CdBH5 (space group C2/c) by SevenNet-l3i5 (machine-learned potential) (remark: without LO-TO splitting) → top zone-centre optical mode 2358 cm^-1
Zr3TiPt4Pd8 (space group I4/mmm) by DFT (PBEsol) → near-Fermi-level density of states (DOS, window half-width ≈ 0.4 eV) 0.530 states/eV per atom
MgLaLuO4 (space group Aem2), at 4 GPa by SevenNet-l3i5+D3(BJ) (machine-learned potential) → atomic volume 12.4 Å³/atom
Ta3WCo8 (space group R3m), FM by optB86b-vdW → calculated band gap 0.00 eV